Computed values

Within r²SCAN, a pair made of F substituting for O and the O vacancy in ferroelectric orthorhombic HfO2 (in its lowest form at each charge) (remark: the supercell may bias an open shell's anisotropy; not checked against measurements) is found to have a P_min (q = 0), lowest principal value of the elastic dipole tensor Pij (P > 0 for expansion) of -5.2 eV, an intermediate eigenvalue of the elastic dipole tensor in charge state 0 (positive for lattice expansion) of -1.1 eV and a maximum eigenvalue of the elastic dipole tensor Pij for q = 0 (positive = expansive) of 2.8 eV.
O on N's site in Si2N2O (Cmc21) (charge -2, spin 1/2, about C1 symmetry, nucleus: O with 2 Si at 1.61 to 1.71 Å, 3.65 Å from the atom with the most spin) was studied in PBEsol on HSE06 geometries (remark: this charge is never the stable one), where its isotropic hyperfine parameter a for ¹⁷O equals -50.6 MHz, its ¹⁷O axial hyperfine parameter b with A∥ = a + 2b equals -2.43 MHz, its ¹⁷O quadrupole coupling constant equals -5.64 MHz and its Voronoi spin population of the atom equals 0.023 electrons.
Hf-substituted rutile TiO2 (5 Hf_Ti per 8-f.u. cell) (one quasi-random cell, stress-free, space group Imm2, the ideal rutile cell's axes a ≤ b) was studied in PBEsol on r2SCAN+rVV10 geometries (remark: this method missed its lab check), where its optical dielectric constant ε_opt (E ∥ a) equals 5.33, its electronic dielectric constant ε∞ along b equals 5.33 and its optical-frequency dielectric constant for E ∥ c equals 6.18.
the unimolecular gas-phase decomposition of AlH(SiH3) to AlH + SiH3 was studied in PBE0-D3(BJ)//ωB97X-D3(BJ) (remark: not checked against measurements), where its dissociation energy at 0 K equals 1.68 eV.